First-principles data

KCu$_2$S$_2$ (Imm2)
functional: r2SCAN meta-GGA
volume: 24.9 Å³/atom

Li2InSi (F-43m)
functional: r2SCAN meta-GGA
net moment: 0.00 μB/atom

Na3Sm2(BO3)3 (Ima2)
functional: DFT (PBEsol)
least principal strain coefficient in a field along the polar axis: -1.9 pC/N
largest coupling of a shear thickness vibration: 26.7 %
largest transverse coefficient e31,f of a clamped film: 1.78 C/m²
largest harvesting figure e31,f²/ε: 15.4 GPa

PtI$_4$ (C2/c)
functional: HSE06 with spin-orbit coupling
band gap by HSE06 with spin-orbit coupling: 0.72 eV
inversion energy by HSE06 (negative if inverted): 1.19 eV
topological band gap by HSE06: 0.00 eV

Mn$_2$Fe$_3$B$_4$ (Immm)
functional: r2SCAN meta-GGA
net moment: 1.35 μB/atom

DyBiOS$_2$ (P4/nmm)
functional: r2SCAN, at 0 K, by one route
spontaneous polarisation: 0.0 μC/cm²

Ca$_2$PdTiO$_6$ (P2$_1$/m)
functional: r2SCAN meta-GGA
volume: 11.2 Å³/atom

Sb2S2BrCl (Pmc21)
functional: derived from a calculation of effective masses (r2SCAN on HSE06+D3's structure, without spin-orbit coupling)
limited density-of-states mass of the electrons in r2SCAN: 1.79 mₑ